{"formula": "diamond cubic silicon", "sg": "#227", "case": "pair made of interstitial F and a substitutional Ge dopant, charge -1, atom: F with 1 Si at 1.88 Å, part of the defect", "xc": "PBEsol ΔSCF on r2SCAN geometries", "remark": "such values missed their lab check, which had only other elements; one k-point can split like atoms by about 0.3 eV", "F 1s binding energy minus that of interstitial fluorine in charge state +1 [eV]": -4.25}
{"formula": "a-HfO2 (6.7 OH/nm²)", "case": "F atom (bonded to B, and to Hf of the surface) of intact adsorbed BF3, adsorbate coverage of 0.84 per nm²", "xc": "HSE06 ΔSCF on r2SCAN+rVV10 geometries", "remark": "not checked against measurements; one small patch, and a learned potential made the glass; a bond of the surface opens", "F 1s core-electron binding energy shift (ΔCEBE) relative to F bound to B in an isolated BF3 molecule [eV]": -4.14}
{"formula": "a-Al2O3 (7.2 OH/nm²)", "case": "F atom (bonded to Si; F-Si 1.69 Å; one of 3 alike) of intact adsorbed SiF4, adsorbate coverage of 0.90 per nm²", "xc": "PBEsol ΔSCF on r2SCAN+rVV10 geometries", "remark": "not checked against measurements; one small patch, and a learned potential made the glass; the surface is metastable, as it has a lower form; a bond of the surface opens", "F 1s core-electron binding energy shift (ΔCEBE) relative to F bound to Si in an isolated SiF4 molecule [eV]": -3.47}
{"formula": "alpha-quartz silica", "sg": "#154", "case": "pair made of F incorporated on the O sublattice and As incorporated on the Si sublattice, charge -2, atom: F with 1 Si at 1.74 Å, part of the defect", "xc": "r2SCAN ΔSCF", "remark": "such values missed their lab check, which had only other elements", "F 1s core-level shift with respect to F_O in the +1 charge state [eV]": -7.70, "F 1s BE shift due to initial-state effects, relative to the F-on-O defect at q = +1 [eV]": -7.14, "final-state contribution to the F 1s core-level shift relative to F on the O site in charge state +1 [eV]": -0.56}
{"formula": "Ru(0001) slab with H adatoms in threefold fcc sites at full monolayer coverage", "case": "F atom (in HF, which has no bond to the surface; bonded to H; donating an H bond to F) of reacted F2 (split into HF (with H from the slab, with no bond to the surface) and F (on Ru)), adsorbate coverage of 0.99 per nm²", "xc": "RPBE ΔSCF on r2SCAN+rVV10 geometries", "remark": "not checked against measurements; other products may be lower", "F 1s XPS BE shift (ref. F bonded to F in F2 gas, adsorbate-free surface WF added) [eV]": -6.43}
{"formula": "bare C54-phase TiSi2(001)", "case": "F atom (bonded to W; F-W 1.90 Å) of intact adsorbed WF6, adsorbate coverage of 0.64 per nm²", "xc": "RPBE ΔSCF on r2SCAN+rVV10 geometries", "remark": "not checked against measurements; the thin slab distorts; the surface is metastable, as it has a lower form; at best metastable, as a reacted form is lower", "ΔE_B(F 1s) relative to W-bonded F in WF6 gas with the surface's pre-adsorption work function added [eV]": -6.55}
{"formula": "β-Si3N4(0001) surface with 6.0 NH2 and 6.0 NH groups per nm²", "case": "F atom (bonded to N of the surface) of reacted ClF3 (split into ClF2 (with no bond to the surface) and F (on N)), adsorbate coverage of 0.67 per nm²", "xc": "r2SCAN ΔSCF on r2SCAN+rVV10 geometries", "remark": "not checked against measurements; other products may be lower; less sure, as electrons probably drifted into a level that the hole pulls down", "core-level shift (CLS) of F 1s with respect to the mean over the distinct F atoms bound to Cl in the free ClF3 molecule [eV]": -2.39, "final-state (screening) part of the F 1s shift (relative to F bonded to Cl in gaseous ClF3, the mean over its unlike such atoms) [eV]": -1.73}
{"formula": "TaN(100) (cubic, clean, distorted)", "case": "F atom (in C4F2; bonded to C; one of 2 alike) of reacted hexafluorobutadiene (split into C4F2 (on N and Ta) and 4 × F (on Ta)), adsorbate coverage of 0.65 per nm²", "xc": "PBEsol ΔSCF on r2SCAN+rVV10 geometries", "remark": "not checked against measurements; the thin slab distorts; the surface is metastable, as it has a lower form; the slab is probably too thin, so it may be 0.4 eV off; other products may be lower", "shift in fluorine 1s binding energy, referred to the vacuum level by adding the adsorbate-free surface's work function, from that of C-bonded F lying 1.35 Å from its heavy neighbor in C4F6 vapor [eV]": -3.75}
{"formula": "pristine TiN(100)", "case": "F atom (bonded to Si, and to Ti of the surface; one of 4 alike) of intact adsorbed SiF4, adsorbate coverage of 0.86 per nm²", "xc": "PBEsol ΔSCF on r2SCAN+rVV10 geometries", "remark": "not checked against measurements", "ΔE_B(F 1s) relative to Si-bonded F in SiF4 gas with the surface's pre-adsorption work function added [eV]": -4.71}
{"formula": "bare Mo(110) slab", "case": "F atom (in C4F4; bonded to C; one of 2 alike) of reacted hexafluorobutadiene (split into C4F4 (on Mo) and 2 × F (on Mo)), adsorbate coverage of 0.89 per nm²", "xc": "RPBE ΔSCF on r2SCAN+rVV10 geometries", "remark": "not checked against measurements; other products may be lower", "shift in fluorine 1s binding energy, referred to the vacuum level by adding the adsorbate-free surface's work function, from that of C-bonded F lying 1.31 Å from its heavy neighbor in C4F6 vapor [eV]": -4.08}
{"formula": "a-InGaZnO4 (6.9 OH/nm²)", "case": "F atom (bonded to C; one of 2 alike) of intact adsorbed CF2, adsorbate coverage of 0.86 per nm²", "xc": "HSE06 ΔSCF on r2SCAN+rVV10 geometries", "remark": "not checked against measurements; one small patch, and a learned potential made the glass; the surface is metastable, as it has a lower form; a bond of the surface opens", "F 1s core-electron binding energy shift (ΔCEBE) relative to F bound to C in an isolated CF2 molecule [eV]": -4.17}